1. monoclinic hafnium(IV) oxide (P2₁/c), Nb_Hf-Al_Hf pair: HSE (remark: shallow levels aren't counted) highest stable charge 1 e, lowest stable charge -2 e
2. GaN (gallium mononitride), C_Ga center: HSE (remark: shallow levels aren't counted) highest stable charge 2 e, lowest stable charge 1 e
3. 4H-carborundum (P6₃mc), Si_C-N_C pair: HSE (remark: shallow levels aren't counted) highest stable charge 1 e, lowest stable charge -1 e